Simulation summary

1. the gas-phase dissociative ionization e⁻ + GaMe2(NHMe) → GaMe(NHMe) + CH3⁺ + 2 e⁻: B2GP-PLYP-D3(BJ)//ωB97X-D3(BJ) (remark: not checked against measurements) thermochemical threshold energy at 0 K 12.99 eV
2. reaction Al(dmap)I2* → AlI2* + dmap* on Al-terminated θ-CuAl2(001), dmap: 1-dimethylamino-2-propoxide: harmonic transition-state theory on r²SCAN+rVV10//rev-vdW-DF2 (remark: the same calculation in rev-vdW-DF2 missed its lab check on barriers; DFT didn't follow the whole path) log10 of the forward rate constant in s⁻¹ (200 °C) 0.4, log10 of the forward rate constant in s⁻¹ (300 °C) 2.6, log10 of the forward rate constant in s⁻¹ (400 °C) 4.2, log10 of the backward rate constant in s⁻¹ (300 °C, per site at unit coverages) 2.7, log10 of the reaction probability per collision from the gas (300 °C) 0.0
3. gas-phase reaction SiH2(NMe2)2 → SiH(NMe2)2 + H: a collision-limit estimate on PBE0-D3(BJ) (remark: not checked against measurements) log10 of an upper bound on the high-pressure rate constant in s⁻¹ (200 °C) -23.1, log10 of an upper bound on the high-pressure rate constant in s⁻¹ (300 °C) -16.1, log10 of an upper bound on the high-pressure rate constant in s⁻¹ (400 °C) -11.1
4. fluorinated silicate glass (SiOF) containing 7 at.% F (Si36F8O68 cell), reaction Si-O + H2 → Si-H + H-O of one molecule with one Si-O bond, at a typical Si–O–Si linkage of 128°, breaking bond 1.62 Å, target Si bonded to 4 O, leaving O to 2 Si: r²SCAN+rVV10 (remark: the glass is a bond-switching model; a higher saddle may lie on the way) zero-point correction to the transition-state energy (relative to the free gas and the empty glass) 0.13 eV
5. TiC [Fm-3m], Ru migration by the vacancy mechanism, on C's site, paired with a vacancy of C, rich limits set by the pure elements or spontaneous vacancies, ignoring other compounds: RPBE on r²SCAN geometries (remark: the same calculation in r2SCAN missed its lab check; diffusion in real samples may be far faster) activation energy of diffusion with equilibrium vacancies (Ti-rich) 1.68 eV, activation energy of diffusion with equilibrium vacancies (C-rich) 2.18 eV
6. amorphous In-Ga-Zn oxide (In:Ga:Zn = 2:1:1), O atom (bonded to 2 In and 2 Zn; 2.94 Å from the defect) at an O vacancy holding one H (charge +1; as H on metal; the missing O was bonded to 2 In and 2 Zn; nearest metals Zn at 2.0 Å, In at 2.2 Å, In at 2.2 Å, Zn at 2.5 Å and Zn at 3.5 Å): HSE06 on r²SCAN geometries (remark: such values missed their lab check; a learned potential made the glass) quadrupole coupling C_Q of ¹⁷O -2.11 MHz
7. the aqueous cleavage of the Si-N bond of Si(NH2)2-NH in the ring Si(NH2)2NH(SiH2NH)2 (a cluster model of silicon nitride) by HF, 3 further explicit waters, etchant at 1 mol/L, associative path: PBE0-D3(BJ)/SMD//B3LYP-D4 (remark: this method missed its lab check) Gibbs energy of the fourth intermediate relative to the separated reactants (adduct, 25 °C) -9.1 kJ/mol, Gibbs energy of the product complex relative to the separated reactants (25 °C) -76.8 kJ/mol
8. β-Si3N4(0001) terminated with 6.0 NH2 and 6.0 NH groups per nm², reaction N-H* + SiMe3(NEt2) → N-SiMe3* + HNEt2 (first ligand exchange), in-plane supercell area 1.50 nm²: ωB97M-V//r²SCAN+rVV10 with a CCSD(T) cluster correction (remark: not checked against measurements; the by-product is still bonded) reaction energy (from the separated reactants to the adsorbed products, before desorption) 0.97 eV
9. La-doped layered hexagonal Al0.67Sc0.33N (8.33% of cation sites, layers held flat), Al28Sc16La4N48 SQS supercell, one configuration, coherent with wurtzite (0001) at +2% biaxial strain: HSE06 on r²SCAN+rVV10 geometries (remark: not checked against measurements) highest filled level relative to the wurtzite film's (aligned at the anions) 0.81 eV, lowest empty level relative to the wurtzite film's (aligned at the anions) -0.74 eV
10. adsorbate layer of CHC on CoSi2(111) with Si termination, slab cell with a surface area of 1.12 nm²: RPBE//rev-vdW-DF2 (remark: not checked against measurements; the surface itself rearranges; at best metastable in rev-vdW-DF2; may be far too high, as forms that rebuild the surface were set aside) mean formation energy per adsorbate (13.5 per nm², against CH4(g) and H2(g)) 4.59 eV
11. HF on a fluorinated bixbyite Y2O3(111) slab with 3.1 F in bridging sites per nm², non-dissociative adsorption, θ = 0.52 nm⁻²: ωB97M-V//r²SCAN+rVV10 (remark: not checked against measurements; at best metastable, as a reacted form is lower in r2SCAN+rVV10) adsorption energy (negative if bound) -1.03 eV
12. monoclinic (P21/c) HfO2 with Si on 3.12% of the cation sites and Ti on 3.12% of the cation sites, stress-free, one quasi-random Hf30SiTiO64 cell: HSE06 (remark: not checked against measurements) shortest edge of the pseudocubic cell 5.108 Å, middle edge of the pseudocubic cell 5.133 Å, longest edge of the pseudocubic cell 5.318 Å